{"formula": "NaCrSe2", "sg": "R-3m", "case": "(11-20) surface, 7.6 Å film", "xc": "HSEsol", "maximum local spin moment [Bohr magnetons]": 3.337}
{"formula": "trigonal SrMg2Bi2", "sg": "No. 164", "case": "(11-20)-oriented surface, t_film = 4.8 Å", "xc": "DFT-PBEsol", "electron affinity (EA) [eV]": 3.17}
{"formula": "monoclinic WMoO4", "sg": "No. 8", "case": "ultrathin sheet, 1 monolayer", "xc": "DFT-PBE", "electron affinity (EA) [eV]": 5.50}
{"formula": "O3-NaTiO2", "sg": "R-3m", "case": "neutral Ti vacancy, 28-atom cell", "xc": "DFT-PBE", "remark": "doubtful", "total magnetic moment per cell [Bohr magnetons]": 2.985}
{"formula": "rhombohedral In3Al2P5", "sg": "No. 160", "case": "(11-20)-oriented surface, t_film = 6.1 Å", "xc": "DFT-PBE", "electron affinity (EA) [eV]": 4.72}
{"formula": "tetragonal ZrO2", "case": "(100)-oriented surface, t_film = 9.0 Å", "observed": "ZrO2 (phase not stated): electron affinity = 2.4 eV", "xc": "DFT-PBE", "electron affinity (EA) [eV]": 2.09}
{"formula": "SnGe3Si2N8", "sg": "Pm", "case": "neutral Ge vacancy (site 2 of 3), 28-atom cell", "xc": "DFT-PBE", "average displacement of first-nearest-neighbor atoms away from the defect site [Å]": 0.103, "largest displacement of a host atom [Å]": 0.212}
{"formula": "orthorhombic RhCoNi3", "sg": "No. 44", "xc": "MACE-MPA-0 (machine-learned potential)", "E_form [eV/atom]": 0.03}
{"formula": "Zr3RuW2Si3", "case": "thin film exposing the (010) face, film thickness ca. 12 Å, Miller–Bravais indices {10-10} in the hexagonal parent, Pt substitution at the outermost Si positions", "xc": "PBEsol+SOC", "mean density of states in a window of roughly ±0.2 eV centred on E_F [states/eV per atom]": 0.711}
{"formula": "trigonal In2SeS", "sg": "No. 164", "case": "ultrathin sheet, 2 layers thick", "xc": "DFT (LDA)", "directionally averaged hole effective mass (harmonic mean) [m₀]": 1.773}
{"formula": "rhombohedral InCu3O2", "sg": "No. 166", "xc": "SevenNet-0 (machine-learned potential)", "remark": "doubtful: it relaxed to a cell whose proportions differ from the given one's by over 8%; without LO-TO splitting", "maximum zone-center phonon frequency (no LO-TO splitting) [cm-1]": 572}
{"formula": "trigonal PtS2", "sg": "No. 164", "case": "with -0.8% equibiaxial strain applied parallel to (0001)", "observed": "unstrained PtS2 (P-3m1): band gap = 0.95 eV", "xc": "DFT-HSE06", "calculated widest band gap in the vicinity of the Fermi level [eV]": 0.752, "calculated HOMO-LUMO gap [eV]": 0.752}